Simulation summary

Q: What does rev-vdW-DF2 give for RhCl(CO)2 adsorbed on the Si-terminated (011) surface of MnP-type RhSi (axes b < a < c) with 20.2 Rh per nm² adsorbed beforehand (1.58 nm² cell) (remark: this method missed its lab check on clean surfaces; the surface itself rearranges; an adsorbed state may be short-lived; it may split as it lands)?
A: The adsorption energy E_ads (negative = bound) is -4.84 eV.

Task: estimate the r²SCAN on HSE06 geometries result for a substitutional Ga impurity at the Al site adjacent to a substitutional Ga impurity at the Al site in alpha-aluminium oxide (charge -1, spin 1/2, about C1 symmetry, nucleus: O with 2 Al at 1.79 to 1.86 Å and 2 Ga at 1.99 to 2.00 Å, 2.0 Å from the atom with the most spin) (remark: this charge is never the stable one; the sign means little, as η is near 1).
Answer: ¹⁷O quadrupolar coupling constant CQ -1.82 MHz

Q: What does a mean-field microkinetic model on rev-vdW-DF2 (worse than guessing on published processes) give for thermal ALD of W on W(110) from W(C6H6)2, then NH3 (doses: 10 Pa for 2 s then 100 Pa for 10 s, with 5 s purges) (remark: this model missed its lab check; the model has no sink for the precursor's carbon, so any that stays limits growth; saturation is unsure, as dense layers rebuild the surface; no growth of W, with solid WC favoured; that may be false, as this functional puts deposition too far uphill; the lack of growth may be false, as a ligand can't leave in the model)?
A: The net W gain per ALD cycle at a substrate temperature of 100 °C is 0.00 atoms/nm².

Task: estimate the r²SCAN+rVV10 result for Ga-substituted SrZrO3 perovskite (2 Ga replacing Zr, 1 O vacancy, 8-f.u. cell) (lowest arrangement found, stress-free, space group Amm2, pseudocubic axes a ≤ b ≤ c) (remark: this method missed its lab check; the cell is polar, so this may be a frozen ferroelectric's response).
Answer: ω_soft (E ∥ a) 73 1/cm, soft-mode frequency along the b axis 73 1/cm, soft-mode frequency along the c axis 121 1/cm, a-axis soft-mode contribution normalized to the a-axis ionic dielectric constant 0.14, soft-mode fraction of the ionic dielectric constant along b 0.14 and soft-mode share of the c-axis lattice permittivity 0.16

Task: estimate the DFT (PBEsol) result for the band of the bend of OH bonded to Si (mixed with the Si-O stretch of OH bonded to Si; motion of the slab's own bonds; the 3rd highest in wavenumber of 3 such; one mode per cell) at the reacting site before the step (O)2Hf(NEtMe)2* + H2O → (O)2Hf(NEtMe)(OH)* + HNEtMe (earlier: Hf(NEtMe)4 binds at O-H and loses NEtMe as HNEtMe, then the grafted group loses NEtMe as HNEtMe to another O-H) on amorphous SiO2 with 4.1 OH per nm² (1.5 nm² cell) (remark: such values missed their lab check in r2SCAN+rVV10; one small patch, and a learned potential made the glass; less sure, as it couples to atoms that were held).
Answer: band position (harmonic approximation) 828 1/cm

Task: estimate the BEEF-vdW on rev-vdW-DF2 geometries result for an ordered monolayer of the alkyne C10H18 (R-C≡CH → RCC* + ½ H2, R = octyl) on clean nickel (111) surface (3.85 molecules per nm², 1 per cell) (remark: not checked against measurements; uncertain by about 0.2 μB).
Answer: FM slab spin moment difference, coated minus uncoated -1.2 μB per molecule

Q: What does hybrid DFT (HSE06) give for substitutional As on the Ga site near the interface of Al2O3 on cation-terminated In0.5Ga0.5As(001) (6.5 Å into the In0.5Ga0.5As from interface 1, the upper cation-terminated (001) face of In0.5Ga0.5As against Al2O3, at a site bonded to 4 As) (remark: one site in one model; this method missed its lab check)?
A: The A_iso(75As) of the atom with the highest spin population, q = +1 is 312.9 MHz.

Task: estimate the DFT (r2SCAN) result for F on O's site in amorphous In-Ga oxide (In:Ga = 3:1) (remark: a learned potential made the glass; not checked against measurements; the sites that gave a value needn't be typical; some of the neutral vacancies are shallow in r2SCAN, and may ionise in a larger cell).
Answer: standard deviation over sites of the Fermi level, counted upwards from the conduction band minimum, at which the ion takes two electrons and parts into a neutral O vacancy and a distant ion (charge +1) 0.21 eV

Q: What does ωB97X-D3(BJ) give for gaseous BMe3(OMe2) (name: (dimethyl ether)trimethylboron)?
A: The B(center)–C(ligand) distance is 1.604 angstrom, the interatomic distance d(B-O) is 1.876 angstrom, the minimum bond angle θ(C–B–C) is 114 degrees, the θ_max(C–B–C) is 117 degrees, the smallest C–B–O valence angle is 101 degrees and the largest C–B–O bond angle is 103 degrees.

Q: What does r²SCAN + harmonic transition-state theory give for a Ge dangling bond (backed by two Si and one Ge) near the interface of SiO2 on relaxed Si0.5Ge0.5(001) (0.5 Å into the Si0.5Ge0.5 from interface 2, total charge 0, reaction: Ge-H + H2O → Ge-OH + H2) (remark: one path at one site in one model; the products have a lower arrangement; only H's modes are counted; no tunnelling; not checked against measurements)?
A: The hydrogen/deuterium rate ratio of the back reaction at 125 °C is 2.5 and the hydrogen/deuterium rate ratio of the back reaction at 400 °C is 2.2.

Task: estimate the DFT (r2SCAN) result for a Ga atom (neighbours O at 1.86, 1.89, 1.98 and 2.07 Å; H at 1.65 Å; nearest metal Zn at 3.01 Å; 1.65 Å from the defect) at an O vacancy with one H 3.3 Å away (charge -1; as H on metal; the missing O was bonded to 2 Ga and 1 Zn; the metals nearest to the vacant site are In at 1.5 Å, Ga at 1.8 Å, Zn at 2.1 Å, In at 3.2 Å and Ga at 3.3 Å) in amorphous In-Ga-Zn-O (In:Ga:Zn = 1:2:1) (remark: not checked against measurements; a learned potential made the glass; metals trap two of the electrons, and in HSE06 such forms are almost never as stable as charge +1; without the cell's charged background, about 0.2 eV higher per unit of positive charge; with the core hole its sign may differ).
Answer: Ga 1s XPS binding energy shift (initial-state approximation) referenced to the mean of all Ga sites in the defect-free film -0.04 eV and Ga 1s binding energy shift in the initial-state approximation, relative to the same atom without the defect -0.12 eV

Q: What does HISS give for H_i near the interfaces of ZrO2 with a SiO2 interlayer on Si(001) (2.4 Å into the amorphous ZrO2 from interface 2, the first interface of SiO2 with ZrO2, bonded to 1 O at charge +1, bonded to 2 Zr at charge -1) (remark: one site in one model; shallow levels aren't counted)?
A: The equilibrium charge state at EF = E_VBM of Si is 1 e and the equilibrium defect charge for the Fermi level at EC of Si is -1 e.